formula	case	functional	remark	adsorption energy (negative if bound) [eV]
InMe3 adsorbed on hydroxylated monoclinic HfO2(-111), with 2.3 terminal OH and 2.3 bridging OH per nm²	coverage 0.76 per nm², intact	rev-vdW-DF2//r2SCAN+rVV10	not checked against measurements	-0.96